{"formula": "Si in Ge(001) under +1% strain exposed to Te at Δμ_Te = −0.08 eV", "xc": "Our DFT code (r²SCAN)", "surface energy [J/m²]": 0.221, "clearing potential [eV]": -0.928, "mean surface stress [N/m]": -0.420, "distance to a phase boundary [eV]": 0.85, "segregation energy [eV]": -0.0977}
{"formula": "Ge in Si(001) under −3% strain exposed to Cl at Δμ_Cl = −0.35 eV", "xc": "r2SCAN meta-GGA", "surface energy [J/m²]": 0.774, "clearing potential [eV]": -0.947, "distance to a phase boundary [eV]": 0.60, "segregation energy [eV]": -0.0307}
{"formula": "Sn in Ge(001) at −3% strain under Bi at Δμ = −0.25 eV", "xc": "VASP (PBE)", "surface energy [J/m²]": 0.561, "mean surface stress [N/m]": -0.410, "distance to a phase boundary [eV]": 0.25, "segregation energy [eV]": -0.172}